Q: What does DD-RSH-CAM give for GdVO4 in I41/amd (+1.5% biaxial strain in the (100) plane)?
A: The magnetization M is 1.17 Bohr magnetons per atom.

Q: What does OFR2 give for hexagonal Co7Pt in #187?
A: The magnetization M is 1.49 Bohr magnetons per atom.

Task: estimate the optB88-vdW result for monoclinic NiPd3Co2 in #12.
Answer: magnetization M 0.89 Bohr magnetons per atom

Q: What does PBEsol give for Rh2O3(II)-type Fe2O3 in #60 (+1% [100] uniaxial strain)?
A: The magnetization M is 0.40 Bohr magnetons per atom.
When unstrained Fe2O3 (γ, spinel, Fd-3m) is measured, the saturation moment per atom is 0.46 μB.